According to PBEsol ΔSCF on r2SCAN+rVV10 geometries, an S atom (bonded to Si and Ge of the surface) of adsorbed atomic S on H/Si$_{0.5}$Ge$_{0.5}$(100)-(2×1) with two H per dimer, one on each atom (coverage 0.82 per nm²) (remark: not checked against measurements; one random arrangement of the alloy; a bond of the surface opens) has a S 2p3/2 core-level shift with respect to S bound to 2 H atoms in gaseous H$_{2}$S of -3.84 eV.